Computed values

crystal & space group & system & functional & remark & result \\
\hline
MgBeO2 & P3m1 & +1% uniaxial strain along [1-100] & DFT (LDA) & - & mean atomic volume 9.2 Å³/atom \\
gamma-Zn3P2O8 & P21/c & +1% uniaxial strain along [010] & DFT (LDA) & - & harmonic average of the effective mass of holes over crystal directions 2.101 m_e \\
Ga$_{4}$N$_{2}$PAs & I$\bar{4}$2m & - & PET-MAD-S 1.6 (machine-learned potential) & - & mean atomic volume 16.0 Å³/atom \\
CrWB$_{2}$ & Amm2 & (100) biaxial strain, ε = -1.2% & DFT (LDA) & - & unit-cell edge length a 2.998 Å; lattice parameter b 2.993 Å; c-axis length 8.014 Å; density 11.89 g/cm³; mean nearest-neighbour distance 2.005 Å; shortest B–X distance (X in the first shell) 1.794 Å \\
Sr$_{2}$CaO$_{3}$ & P$\bar{3}$m1 & (0001) biaxial strain, ε = -1.2% & SevenNet-0 (machine-learned potential) & without LO-TO splitting & ω$_{max}$(Γ) 428 1/cm \\
Ba$_{2}$TaSnO$_{6}$ & P4/mmm & (001) biaxial strain, ε = +1.5% & r²SCAN+SOC & - & density of states N(E) averaged over approximately E$_{F}$ ± 0.4 eV 0.158 states/eV per atom \\
EuZnSi$_{2}$ & I4$_{1}$/amd & - & PBE+U & - & magnetic moment 0.00 Bohr magnetons per atom \\
Sr$_{2}$HfO$_{4}$ & I4/mmm & at the lattice parameters of Sr$_{2}$TiO$_{4}$ & DFT-r2SCAN & without LO-TO splitting & ω$_{max}$(Γ) 814 1/cm \\